Simulation summary

With transition-state theory on r2SCAN+rVV10, we obtain for bis(ethylbenzene)molybdenum adsorbed on a full inhibitor layer of butanal (bound by butanal → C4H7O* + ½ H2; 5.6 per nm²) on clean TiN(100) (1.78 nm² slab cell, gas phase at 10 Pa) (remark: not checked against measurements; its electronic state is in doubt; with estimated vibrations) a log10 of the equilibrium fractional coverage by the intact molecule, ignoring reactions (250 °C) of -8.8. With r2SCAN on r2SCAN+rVV10 geometries, we obtain for a freestanding HfO₂ membrane with (1̄11) faces and 6 cation layers, derived from the monoclinic P21/c polymorph (bare, doped with 1 Si for Hf per 44 Å² cell, dopants in the second cation layer) (remark: the same calculation in r2SCAN+rVV10 missed its lab check) a segregation energy from the film's middle (negative if favorable) of -0.095 eV per Si. With r2SCAN-D4//PBE0-D3(BJ), we obtain for the gas-phase reaction AsF3 + H2O → AsF2(OH) + HF (remark: not checked against measurements) a reaction enthalpy at 298 K of 20.3 kJ/mol. Calculations on anion dissociation (GaH(AsH₃)⁻ → Ga(AsH₃)⁻ + H, gas phase) with ωB97M-V//ωB97X-D3(BJ) (remark: not checked against measurements) yield a dissociation energy at 0 K of 2.69 eV. Calculations on one In atom on a free-standing trigonal-prismatic (1H) WSe₂ monolayer with two adjacent Se top-bottom pairs missing with r2SCAN+rVV10 (remark: this method missed its lab check) yield a binding energy (at its deepest site, against the free atom, positive if bound) of 2.56 eV, an energy relative to bulk In (at its deepest site) of 0.08 eV and an energy relative to an adatom on the pristine sheet (at its deepest site) of -1.74 eV. Calculations on gaseous Rh(Me-amd)⁻ (quartet, anion of: (N,N'-dimethylacetamidinato)rhodium) with ωB97X-D3(BJ) (remark: a ground state's spin is unsure) yield a Hirshfeld charge on the Rh atom of -0.42 e, a Hirshfeld charge on the N,N'-dimethylacetamidinato ligand of -0.58 e, a Hirshfeld spin population on the Rh atom of 2.82 and a Hirshfeld spin population on the N,N'-dimethylacetamidinato ligand of 0.18. With RPBE ΔSCF on r2SCAN+rVV10 geometries, we obtain for an N atom (bonded to H, and to Al and 2 Ru of the surface) of intact adsorbed NH on clean RuAl(110) (at a coverage of 1.00/nm²) (remark: not checked against measurements) a core-level N 1s binding-energy shift (relative to N bonded to 3 H in gaseous NH3, after adding the adsorbate-free surface's work function) of -3.74 eV. Calculations on gaseous Ti(OEt)3⁻ (singlet, anion of: triethoxotitanium) with ωB97X-D3(BJ) yield a Hirshfeld charge on the Ti atom of 0.11 e, a least positive Hirshfeld charge on one ethoxo ligand of -0.38 e and a most positive Hirshfeld charge on one ethoxo ligand of -0.36 e. Calculations on Si on Al's site in wurtzite AlN (P63mc) (charge +1, atom: Al with 4 N at 1.87 to 1.95 Å, 3.1 Å from the defect) with r2SCAN ΔSCF (remark: such values missed their lab check, which had only other elements) yield a core-level Al 2p binding-energy shift (relative to the perfect crystal) of 0.63 eV, an initial-state part of the Al 2p shift (relative to the perfect crystal) of 0.64 eV and a final-state (screening) part of the Al 2p shift (relative to the perfect crystal) of -0.01 eV. Calculations on a Ga atom (with a share of the trapped electrons; neighbours O at 1.90, 1.90 and 1.92 Å; nearest metal Ga at 2.56 Å; 1.35 Å from the defect) at an O vacancy (charge 0; the missing O was bonded to 4 Ga; nearest metals Ga at 1.3 Å, Ga at 1.6 Å, Ga at 2.3 Å, Ga at 2.3 Å and Ga at 3.4 Å) in non-crystalline In-Ga oxide of metal composition In:Ga = 1:5 with HSE06 ΔSCF on r2SCAN geometries (remark: not checked against measurements; a learned potential made the glass) yield a core-level Ga 2p binding-energy shift (relative to its element's mean in the defect-free film) of -0.50 eV. Calculations on β1-ZnNi (at the r2SCAN equilibrium geometry) with PBEsol + Boltzmann transport with a constant relaxation time (remark: the same calculation in r2SCAN missed its lab check on Hall coefficients for a constant mean free path; so anisotropic that a polycrystal's value can lie far from the mean) yield an ordinary weak-field Hall coefficient at 295 K (negative if electron-like) (field along a) of -0.126 ×10⁻¹⁰ m³/C, an ordinary weak-field Hall coefficient at 295 K (negative if electron-like) (field along c) of 1.22 ×10⁻¹⁰ m³/C and an ordinary weak-field Hall coefficient at 295 K (negative if electron-like) (averaged over directions) of 0.322 ×10⁻¹⁰ m³/C. With rev-vdW-DF2, we obtain for SiClOC(CH3)(CHC(CH3)(O)) adsorbed on Ru/Si-terminated CsCl-type RuSi(110) a O-Si bond length within the adsorbate of 1.74 Å and a Si-Cl bond length within the adsorbate of 2.09 Å. Calculations on the aqueous cleavage of the Si-N bond of SiH-NH at a corner of the cage Si4(NH)6, whose other corners bear H (a cluster model of silicon nitride) by acid hydrolysis with H3O⁺ (3 further explicit waters, etchant at 1 mol/L, an alternative to the lowest path found, associative path) with ωB97M-V/SMD//B3LYP-D4 (remark: this method missed its lab check; rough, as a constrained structure stands in for a saddle; a structure keeps a stray imaginary mode; ωB97M-V's Si-N barriers are far below those from measured etch rates) yield a Gibbs energy barrier at 25 °C (largest rise from the reactants or any minimum reached first) of 6.1 kJ/mol. With ωB97M-V//ωB97X-D3(BJ), we obtain for ion-pair production in the gas phase (e + WCl₂Br₂ → WClBr₂⁺ + Cl⁻ + e) (remark: not checked against measurements; a ground state's spin is unsure) a thermochemical threshold energy at 0 K of 8.40 eV. With a mean-field microkinetic model on RPBE//rev-vdW-DF2 (worse than guessing on published processes), we obtain for thermal ALD of CoSi on Co/Si-terminated CoSi(100) from CoCp(CO)2, then SiH4 (doses: 10 Pa for 2 s then 100 Pa for 10 s, with 5 s purges) (remark: this model missed its lab check; growth from the precursor alone may be false; the model has no sink for the precursor's carbon, so any that stays limits growth; no growth of CoSi, with solid C favoured; that may be false, as this functional puts deposition too far uphill) a net Co growth per cycle (200 °C) of 0.00 atoms/nm², a net Si growth per cycle (200 °C) of 0.00 atoms/nm², a net Co growth per cycle (300 °C) of 0.070 atoms/nm² and a net Si growth per cycle (300 °C) of 0.14 atoms/nm². With RPBE//rev-vdW-DF2, we obtain for CH₃N(CH₂)NH₂* + O* -> CH₃N(CH)NH₂* + OH* on Ru (0001) (remark: not checked against measurements) a reaction energy (each species adsorbed separately) of 0.57 eV. Calculations on substitutional W on the Mo site in dimolybdenum carbide (Mo₂C) (Pbcn) with RPBE on r2SCAN geometries (remark: not checked against measurements) yield a solution energy (against bulk W and bulk Mo) of 0.12 eV. With r2SCAN, we obtain for Cr-doped polar orthorhombic Hf₀.₅Zr₀.₅O₂ (Pca2₁) with Cr on 18.8% of cation sites and charge-compensating vacancies on 4.69% of O sites (at zero stress, single quasirandom Hf₁₃Zr₁₃Cr₆O₆₁ supercell without domain walls, tensor axes: 1 long axis, 3 along P (P = 0 in fluorite)) (remark: not checked against measurements; uncertain, as one strain is very soft) a piezoelectric constant d33 of -8.3 pm/V, a piezoelectric constant d31 of -3.4 pm/V, a piezoelectric constant d32 of -4.1 pm/V, a piezoelectric constant d15 of -16.4 pm/V and a piezoelectric constant d24 of 3.2 pm/V. Calculations on substitutional P on the Si site in alpha-quartz silica (P3₂21) (charge +1, atom: Si with 4 O at 1.60 to 1.67 Å, 3.1 Å from the defect) with HSE06 ΔSCF on r2SCAN geometries (remark: such values missed their lab check; the frozen core may make Si's shifts 10 to 20% too large) yield a core-level Si 2p binding-energy shift (relative to the perfect crystal) of 1.35 eV. Calculations on tricarbonyl(trimethylenemethane)ruthenium adsorbed on a full inhibitor layer of acetic acid (bound by AcOH + OH* → C2H3O2* + H2O; 5.4 per nm²) on amorphous Al2O3 with 7.2 OH per nm² (1.11 nm² cell) with optB88-vdW//r2SCAN+rVV10 (remark: not checked against measurements; one patch of a glass that a learned potential made; the reference layer relaxed to a lower form; the slab has a lower form) yield a molecular adsorption energy (negative if bound) of -0.70 eV. With LDA, we obtain for Zn-Hf co-doped wurtzite AlN with 8.33% Zn and 8.33% Hf on the cation sites ((0001) film, -1% biaxial strain, one Al₄₀Zn₄Hf₄N₄₈ SQS, single-domain) (remark: not checked against measurements) a piezoelectric constant e33 of 1.73 C/m², a piezoelectric constant e31 of -0.78 C/m², a piezoelectric constant e15 of -0.42 C/m² and a piezoelectric constant e31,f of a clamped film of -1.42 C/m². With LDA, we obtain for a (001)-oriented TiO₂/SnO₂ superlattice in the rutile structure (2:1 cation layers per repeat, no external stress) (remark: not checked against measurements; the rutile cell can't hold a distortion that may lower it) an energy relative to 0.667 rutile TiO2 + 0.333 rutile SnO2 of 99.7 meV per formula unit. With r2SCAN-D4/SMD//B3LYP-D4 with no outer waters and a literature proton hydration energy, we obtain for the acid ionization [Si(C₃H₃O₄)(OH)₃](aq) ⇌ H⁺(aq) + [Si(C₃H₂O₄)(OH)₃]⁻(aq) (ligand, in any protonation state: malonate) (remark: the same calculation in ωB97M-V/SMD missed its lab check; the method's mean absolute error on like measurements is 4.0 log units) a pKa at 25 °C of 2.9. With LAK on r2SCAN geometries, we obtain for an In atom (neighbours O at 2.00, 2.04, 2.13 and 2.15 Å; nearest metal Ga at 3.07 Å; 5.13 Å from the defect) at an O vacancy (charge +1; the missing O was bonded to 1 In and 2 Zn; nearest metals Zn at 2.1 Å, Zn at 2.2 Å, In at 2.2 Å, Zn at 3.5 Å and In at 5.0 Å) in amorphous InGaZnO4 of low density (5.24 g/cm³) (remark: not checked against measurements; a learned potential made the glass; the isotropic part lacks core polarization; this form is never the stable one in HSE06) an isotropic ¹¹⁵In hyperfine coupling of 113 MHz, a principal ¹¹⁵In hyperfine value (smallest in size) of 112 MHz, a principal ¹¹⁵In hyperfine value (middle in size) of 113 MHz and a principal ¹¹⁵In hyperfine value (largest in size) of 115 MHz.